DFT results

MgCd(AsO4)F in C2/c / r²SCAN / electron DOS mass m_de: 0.36 m_0 / N_C (300 K): 5.5e+18 cm⁻³ / CB1–CB2 separation: 2.72 eV / m_h*: 6.8 m_0 / DOS effective mass m*_DOS (holes): 8.3 m_0 / effective density of states in the valence band at room temperature: 6e+20 cm⁻³
(NO2)TaF6 in Cmmm / r2SCAN+rVV10 / electron DOS mass m_de: 9.9 m_0 / N_C (300 K): 7.8e+20 cm⁻³ / CB1–CB2 separation: 0.03 eV / m_h*: 10 m_0 / DOS effective mass m*_DOS (holes): 21 m_0 / effective density of states in the valence band at room temperature: 2.5e+21 cm⁻³
RaNbF6 in C2/m / r²SCAN / electron DOS mass m_de: 6.7 m_0 / N_C (300 K): 4.3e+20 cm⁻³ / separation between the lowest conduction band and the next one of the same spin: 0.03 eV / opposite-spin CB edge relative to the overall CB minimum: 0.45 eV / m_h*: 49 m_0 / DOS effective mass m*_DOS (holes): 22 m_0
NdBi(PO4)2 in I-4m2 / r²SCAN / electron DOS mass m_de: 5.1 m_0 / N_C (300 K): 2.9e+20 cm⁻³ / CB1–CB2 separation: 0.26 eV / m_h*: 1.3 m_0 / DOS effective mass m*_DOS (holes): 3.4 m_0 / effective density of states in the valence band at room temperature: 1.6e+20 cm⁻³
Na3Y2BiSe6 in C2/m / r2SCAN+rVV10 / electron DOS mass m_de: 1.3 m_0 / N_C (300 K): 3.7e+19 cm⁻³ / CB1–CB2 separation: 0.18 eV / m_h*: 1.3 m_0 / DOS effective mass m*_DOS (holes): 4.9 m_0 / effective density of states in the valence band at room temperature: 2.7e+20 cm⁻³
Na3Bi2SbS6 in C2/m / r²SCAN / electron DOS mass m_de: 0.46 m_0 / N_C (300 K): 7.9e+18 cm⁻³ / CB1–CB2 separation: 0.65 eV / m_h*: 1.2 m_0 / DOS effective mass m*_DOS (holes): 2.0 m_0 / effective density of states in the valence band at room temperature: 6.8e+19 cm⁻³
Ag2CuHF6 in Pmn21 / r²SCAN / electron DOS mass m_de: 5.4 m_0 / N_C (300 K): 3.1e+20 cm⁻³ / separation between the lowest conduction band and the next one of the same spin: 0.00 eV / opposite-spin CB edge relative to the overall CB minimum: 1.47 eV / m_h*: 3.6 m_0 / DOS effective mass m*_DOS (holes): 7.4 m_0
ZnPbP14 in Pnma / r²SCAN / electron DOS mass m_de: 3.9 m_0 / N_C (300 K): 1.9e+20 cm⁻³ / CB1–CB2 separation: 0.00 eV / m_h*: 1.1 m_0 / DOS effective mass m*_DOS (holes): 1.1 m_0 / effective density of states in the valence band at room temperature: 3.1e+19 cm⁻³
SrTa2O6 in Pnma / r²SCAN / electron DOS mass m_de: 1.5 m_0 / N_C (300 K): 4.6e+19 cm⁻³ / CB1–CB2 separation: 0.13 eV / m_h*: 7.9 m_0 / DOS effective mass m*_DOS (holes): 9.0 m_0 / effective density of states in the valence band at room temperature: 6.8e+20 cm⁻³
RbGdMnSe3 in Cmcm / r2SCAN+rVV10 / electron DOS mass m_de: 4.0 m_0 / N_C (300 K): 2e+20 cm⁻³ / separation between the lowest conduction band and the next one of the same spin: 0.02 eV / m_h*: 2.9 m_0 / DOS effective mass m*_DOS (holes): 4.9 m_0 / effective density of states in the valence band at room temperature: 2.7e+20 cm⁻³
Y4N2Te2S in C2/m / r²SCAN / electron DOS mass m_de: 1.6 m_0 / N_C (300 K): 5e+19 cm⁻³ / CB1–CB2 separation: 1.48 eV / m_h*: 0.42 m_0 / DOS effective mass m*_DOS (holes): 0.68 m_0 / effective density of states in the valence band at room temperature: 1.4e+19 cm⁻³
Rb3Bi2Cl9 in P321 / r2SCAN+rVV10 / electron DOS mass m_de: 1.5 m_0 / N_C (300 K): 4.4e+19 cm⁻³ / CB1–CB2 separation: 0.00 eV / m_h*: 1.3 m_0 / DOS effective mass m*_DOS (holes): 2.3 m_0 / effective density of states in the valence band at room temperature: 8.8e+19 cm⁻³